Computed values

crystal & case & functional & remark & core-level Te 3d binding-energy shift (relative to Te on Si's site at charge +2) [eV] & initial-state part of the Te 3d shift (relative to Te on Si's site at charge +2) [eV] & final-state (screening) part of the Te 3d shift (relative to Te on Si's site at charge +2) [eV] \\
\hline
diamond cubic elemental silicon & nearest-neighbor $\mathrm{B_{Si}}$–$\mathrm{Te_{Si}}$ pair, charge +1, atom: Te with 1 B at 2.40 Å and 3 Si at 2.63 Å, part of the defect & r2SCAN ΔSCF & such values missed their lab check, which had only other elements; one k-point can split like atoms by about 0.3 eV & -0.32 & -0.32 & 0.00 \\